NaClO3 (R3) by r2SCAN -> heat of formation -0.7 eV per atom [lab value: NaClO3 (P213): formation enthalpy = -365.8 kJ/mol, or -0.7583 eV/atom (298 K)]
CuGa$_3$P$_2$S$_2$ (Pmn2$_1$, no. 31) by r2SCAN -> heat of formation -0.6 eV per atom
CuPt-ordered InGaP2 (R3m) by r2SCAN -> heat of formation -0.4 eV per atom
Hg3(BF4)F (I-4) by optB86b-vdW -> heat of formation -1.8 eV per atom